Measurements on Ge2Ni2Sr (ThCr2Si2 type, I4/mmm) find a band gap of 0 eV (a metal, no gap). According to r2SCAN, orthorhombic Ge₂Ni₂Sr (Fmmm) has a computed band gap of 0.0 eV.
At the Hartree-Fock level, orthorhombic Al₆As₅P (C222) shows a computed widest gap near the Fermi level of 7.418 eV and a computed gap between filled and empty levels of 7.418 eV.
According to LDA, rhombohedral Co₃Cu₃S₈ (R-3m) has a density of states within about 0.4 eV of the Fermi level of 0.589 states/eV per atom.
According to DD-RSH-CAM, the point defect Co_Ru in monoclinic OsP₄Ru (P2/m) (substitution level 1/8) has a computed widest gap near the Fermi level of 0.812 eV, a computed gap between filled and empty levels of 0.812 eV, a net spin moment of the cell of 1 μB and a largest spin moment on one atom of 1.848 μB.